DFT results

When a (10-10)-oriented film of Li3YAs2 (~11 Å thick, indexed on the ordered crystal's axes, outermost Li replaced by In) is calculated with WC, the density of states within about 0.2 eV of the Fermi level is 0.279 states/eV per atom.

We ran MS1 on the (100) face of AgPb2ClBr4 in C2/m, monoclinic (11.9 Å slab) and found that its theoretical smallest direct gap is 2.282 eV.

When CaLaIr in Pnma is calculated with OFR2, the density of states within about 0.4 eV of the Fermi level is 0.610 states/eV per atom.

When Ag3Pd3InSb in Imm2 is calculated with hybrid DFT (HSE06), the theoretical band gap is 0.00 eV.

When a neutral Zn-on-Zr antisite (next to 3 Sc, 12 Zn and 1 Zr) in ScZr3Zn8 in P3m1 (36-atom cell, from the pure elements) is calculated with DFT (LDA) (remark: doubtful: it includes the strain energy of another functional's geometry), the formation energy is 0.42 eV.

When the (100) surface of Nb4CrN5 in I4/m (13.7 Å film) is calculated with DFT (r2SCAN), the magnetic moment is 0.32 μB per atom.

When the (10-10) face of Ta2NiAl3 in P6_3/mmc, hexagonal (4.4 Å slab) is calculated with DFT (r2SCAN), the work function is 4.29 eV.

When the (11-20) face of LaZnAsN in P6_3mc, hexagonal (4.0 Å slab) is calculated with GAM (remark: doubtful: it includes the strain energy of another functional's geometry), the surface energy is 0.49 J/m².

We ran DFT (r2SCAN) on neutral Vac_Ca in Ca2PdCuP2 in P-6m2, hexagonal (relative to the pure elements, supercell of 24 atoms) (remark: doubtful) and found that its formation energy is 4.26 eV.

We ran rVV10 on P substituting for S (next to 1 Mo and 2 Ti) in TiMo2S3Se3 in Cm (1 in 9) and found that its substitution energy is 1.74 eV.

When ordered HfSi0.5Ge0.5O4 in I-4m2, tetragonal is calculated with MS2, the volume is 11.1 Å³ per atom.

We ran DFT-PBEsol on CeZn2Al2 in I4/mmm (remark: doubtful: the average over energy may be far from the value at the Fermi level itself, and can even change the other way) and found that its density of states within about 0.2 eV of the Fermi level is 2.052 states/eV per atom.